Calculations on an O vacancy with added H and F near the interface of amorphous SiO2 on amorphous InGaZnO4 (5.6 Å into the amorphous SiO2 from interface 1) with HISS (remark: one site in one model; one charge is only metastable; the same calculation in HSE06 missed its lab check) yield an E(+2/0) − E_V, with E_V of amorphous InGaZnO4 of 4.34 eV. With TASK, we obtain for O-deficient site (V_O) with 2 F added, close to the a-Al2O3/a-InGaZnO4 interface (at a depth of 0.2 Å in amorphous InGaZnO4 from interface 1) (remark: one site in one model; one charge is only metastable; the same calculation in HSE06 missed its lab check) an E(+1/0) − E_V, with E_V of amorphous InGaZnO4 of -0.15 eV. Calculations on missing O atom with H added, near the boundary of amorphous HfO2 on amorphous InGaZnO4 (at a depth of 5.7 Å in amorphous HfO2 from interface 1) with TASK (remark: one site in one model; a metastable level in HSE06; the same calculation in HSE06 missed its lab check) yield an E(+2/+1) − E_V, with E_V of amorphous InGaZnO4 of 0.29 eV.